Computed values

- MgZn3O4 (Amm2, no. 38): rigid-ion Morse (force field) cell volume per atom 12 Å3/atom
- ZrSe3 (zirconium triselenide) (P2_1/m, no. 11): r2SCAN+D3(BJ) formation energy from the elements -1.3 eV per atom
- Ti2TaAl5 (I4/mmm): DFT (LDA) DOS near E_F (about ±0.2 eV) 0.606 states/eV per atom
- CoB (P-6m2), on the lattice of RuB: optB88-vdW wavenumber of the lowest-lying optical phonon at the Brillouin zone centre (negative if imaginary) 302.5 cm^-1
- NaGaGeBrCl5 (P1): HSE12s theoretical lowest direct band-gap energy E_dir 3.855 eV
- LaFe2Ge2 (I4/mmm), -0.8% uniaxial strain along [100]: optB86b-vdW DOS near E_F (about ±0.2 eV) 0.800 states/eV per atom
- LuBS3 (C2/m): DFT-r2SCAN formation energy from the elements -1.3 eV per atom
- In2Ga4NP4As (P1, no. 1): DFT-PBEsol longitudinal acoustic velocity (polycrystalline average) 5.411 km/s, aggregate shear-wave velocity V_S 3.035 km/s, Debye temperature (elastic) 368.5 K
- ZnCdHg2Te4 (P-42m, no. 111): DFT-PBEsol (remark: without LO-TO splitting) maximum zone-center phonon frequency (no LO-TO splitting) 166 cm^-1
- InGa6Sb7 (R3m, no. 160): PET-OMAD-S (machine-learned potential) bulk elastic modulus 46 GPa
- BaSrLaTaO6 (R3, no. 146): rSCAN (remark: doubtful: it includes the strain energy of another functional's geometry) alloy formation enthalpy from the R-3 parent compounds Ba2LaTaO6 and Sr2LaTaO6 5.645 meV atom⁻¹
- Ta2WCN2 (Amm2, no. 38): PET-MAD-S 1.6 (machine-learned potential) wavenumber of the lowest-lying optical phonon at the Brillouin zone centre (negative if imaginary) 129.7 cm^-1